Calculated properties

PET-MAD-S 1.6+D3(BJ) (machine-learned potential) run on rhombohedral Zn₅SSe₄ [R3m], (0001) plane strained biaxially by +1%, remaining dimensions unchanged finished: energy difference ΔE with respect to the unstrained lattice = 2.122 meV atom⁻¹, average of the two in-plane principal stresses (tension taken as positive) = 1.528 GPa